crystal & symmetry & system & theory & remark & formation energy [eV/atom] \\
\hline
ordered BaZr₀.₅Ti₀.₅O₃ & P4/mmm & started as P4/mmm & r2SCAN & doubtful: it includes the strain energy of another functional's geometry & -3.50 \\
Ca₂MgPbGe₂ (calcium magnesium lead germanide) & I-4 & - & PBEsol & - & -0.31 \\